Formula & Space group & System & Method & Result \\
\hline
Gd2MoO6 & I-42m & at 8 GPa & DFT-PBEsol & unit-cell edge length a 4.008 Å; c 15.37 Å; density ρ 6.811 g cm⁻³; average distance from each atom to its closest neighbor 1.978 Å; shortest bond length from Mo to its first coordination sphere 1.757 Å; longest Mo–neighbour distance in the first coordination sphere 1.757 Å \\
BeCd3S2Se2 & R3m & - & DFT-r2SCAN & wavenumber of the lowest-lying optical phonon at the Brillouin zone centre (negative if imaginary) 28.38 cm⁻¹ \\
rhombohedral MgHf$_2$Pt$_4$Zn & R$\bar{3}$m, No. 166 & +2.4% uniaxial strain along [0001] & OFR2 & electronic density of states near the Fermi level (within about 0.2 eV) 0.491 states/eV per atom \\
LuAlB2O6 & R-3 & +2.4% biaxial strain in the (0001) plane & DD-r²SCANH & calculated minimum vertical band gap 9.313 eV; median optical transition energy 15.38 eV \\